First-principles data

InPd2Hf, film with its surfaces parallel to the (110) planes, ≈10-Å-thick layer | HSE06 | work function 4.2 eV
YSO (space group Cmce), (110) surface, 7.7 Å slab | HSE06 | computed E_g 3.0 eV
BaCuO2 (space group P3121), (10-10) surface, 11.4 Å film | r²SCAN+rVV10 | specific surface energy 0.9 J/m2
MgAuIn (space group F-43m), (110) surface, 4.5 Å film | HSE06 (remark: doubtful: it includes the strain energy of another functional's geometry) | specific surface energy 0.8 J/m2
KAg3Te2 (space group C2/m), (110) surface, 13.0 Å film | MS-B86bl (remark: doubtful: it includes the strain energy of another functional's geometry) | specific surface energy 0.2 J/m2
Sn4Si4C3Ge5 (space group P1), substitutional antimony on the silicon site (Sb_Si) (site 1 of 4), 1 out of 8 | r2SCAN | average DOS within approximately ±0.4 eV of the Fermi level 0.092 states/eV per atom
ZnBa4O (space group Cmcm), (001) surface, 10.7 Å slab | MS-PBEl | average DOS within approximately ±0.2 eV of the Fermi level 1.002 states/eV per atom
Rh5FeTi2B2 (space group P4/mbm), neutral boron vacancy (V_B), supercell of 40 atoms | r²SCAN+rVV10 | average DOS within approximately ±0.4 eV of the Fermi level 0.605 states/eV per atom | largest single-site spin moment (m_max) 3.475 Bohr magnetons
Bi2V3Hf (space group Cmcm) | PBEsol+DMFT | largest long-lived d-shell local moment in the paramagnetic state 0.625 Bohr magnetons | largest instantaneous d-electron local moment 2.063 Bohr magnetons | quasiparticle mass renormalization 1.837
silicon dioxide (space group C2/m), substitutional hydrogen on the oxygen site (H_O) (site 4 of 8), 1 out of 24 | HISS | computed maximum bandgap in the neighbourhood of the Fermi energy 4.854 eV | computed electronic gap between occupied and empty levels 2.968 eV | cell spin magnetic moment 1 Bohr magnetons | largest single-site spin moment (m_max) 0.100 Bohr magnetons; vs observed: undoped SiO2 (phase not stated): band gap = 8.6 eV
TaVO4 (space group P21/c), (001) surface, 7.5 Å slab | r2SCAN | net magnetic moment μ 0.3 μB/atom
ZnPdMgSr (space group R3m), neutral magnesium vacancy (V_Mg), supercell of 32 atoms | BEEF-vdW | average DOS within approximately ±0.4 eV of the Fermi level 0.473 states/eV per atom